Simulation summary

[optB88-vdW//rev-vdW-DF2] reaction Si3H8* → SiH3SiH2* + SiH3* on Si-terminated C54-TiSi2(111) precovered with 8.8 Br per nm², 1.36 nm² cell (remark: not checked against measurements; the surface itself rearranges; the layer rearranges into a lower form than its reference; it may split as it lands; the layer rearranges into a higher form than its reference, and a lower one may exist; an adsorbed state may be short-lived; the layer has a lower arrangement that the search missed; the search may have missed a lower arrangement of the layer; may include a further rebuilding of the surface; the layer is metastable): reaction energy with each species adsorbed separately = 1.07 eV
[r2SCAN+rVV10] α-cristobalite SiO2(101) slab terminated by 4.9 single Si–OH groups per nm² of surface, etch step (*O)SiF3 + HBr(g) → *OH + SiBrF3(g) (HBr breaking the last Si-O back bond; once the site has reacted with 2 HF), 1.63 nm² cell: change in outward dipole moment per cell after the reaction step and removal of any gaseous product, relative to the surface before the step = 0.11 e Å
[scalar-relativistic r2SCAN] two-atom system of uncharged He and I in free space, lowest electronic state found, relative to the separate atoms (remark: not checked against measurements): interatomic potential energy U(r) at r = 1.4 Å = 6.416 eV, interatomic potential energy U(r) at r = 1.5 Å = 4.641 eV, interatomic potential energy U(r) at r = 1.6 Å = 3.371 eV, interatomic potential energy U(r) at r = 1.8 Å = 1.781 eV, interatomic potential energy U(r) at r = 2 Å = 0.932 eV, interatomic potential energy U(r) at r = 2.2 Å = 0.479 eV
[LAK on r2SCAN geometries] a-In–Ga–Zn–O with cation ratio In:Ga:Zn = 2:1:3, O atom (bonded to 1 In and 3 Zn; 3.51 Å from the defect) at an O vacancy (charge +2; the missing O was bonded to 2 In, 1 Ga and 1 Zn; nearest metals In at 2.2 Å, Ga at 2.3 Å, In at 2.3 Å, Zn at 2.9 Å and Zn at 3.4 Å) (remark: such values missed their lab check; a learned potential made the glass; includes a lasting rearrangement of the glass): ¹⁷O quadrupole coupling C_Q (eQV_zz/h) = -1.69 MHz
[r2SCAN-D4//ωB97X-D3(BJ)] gaseous WCl5(NCO), name: pentachloro(isocyanato)tungsten (remark: not checked against measurements): IP_vert = 10.31 eV, adiabatic ionization potential = 9.91 eV, vertical electron affinity EA_v = 3.51 eV, adiabatic electron affinity (EA_a) = 3.77 eV, vertical electron detachment energy of the anion = 3.85 eV
[hybrid DFT (HSE06)] diamond (C), N_C-H_i complex, charge +1, spin 1/2, about C3v symmetry, nucleus: C with 4 C at 1.52 to 1.54 Å, 3.66 Å from the atom with the most spin, mean of 3 alike: A_iso(¹³C) = 9.13 MHz, anisotropic ¹³C HFC A_aniso (A∥ = A_iso + 2A_aniso) = 1.55 MHz, net spin within the atom's Voronoi cell = 0.011 electrons, s-projected spin magnetization within the atom's PAW sphere = 0.001 electrons, local p-channel spin population (PAW-sphere projection) = 0.006 electrons
[DFT (PBEsol)] Cl_O substitution in the TaN(001)/amorphous HfO2/TaN(001) sandwich, 2.0 Å from the electrode's outer plane at interface 1, at a site bonded to 3 Hf + 1 Ta, 8.0×10¹³ per cm² (remark: one site in one model; only its sign was checked against measurements): Δφbn (positive if EWF rises) = -0.18 eV
[ωB97M-V//ωB97X-D3(BJ)] the gas-phase dissociative ionization e⁻ + SnCl2(PMe3) → SnCl(PMe3)⁺ + Cl + 2 e⁻ (remark: not checked against measurements): reaction threshold energy from thermochemistry at 0 K = 9.96 eV